First-principles data

Calculations on the reaction O-H* + O-Hf(NEt2)3* → (O)2Hf(NEt2)2* + HNEt2 (later ligand exchange; following O-H* + Hf(NEt2)4 → O-Hf(NEt2)3* + HNEt2; the grafted Hf is bonded to one O of the surface) on amorphous SiO$_{2}$ with 4.1 OH/nm² (1.45 nm² cell) with rev-vdW-DF2//r2SCAN+rVV10 (remark: r2SCAN+rVV10 missed its lab check on barriers; may be largely strain; one patch of a glass that a learned potential made) yield an activation barrier of 0.22 eV, an energy barrier of the reverse surface reaction, from adsorbed products of 0.70 eV and an overall energy barrier including desorption (largest rise from any state to a later one) of 0.49 eV.